Calculated properties

Within MACE-MPA-0 (machine-learned potential), CuCN2 (R-3m) (-1.5% uniaxial strain along [0001]) is found to have a strain energy per atom of 1.531 meV atom⁻¹ and a uniaxial stress (+ tensile, − compressive) of -3.206 GPa.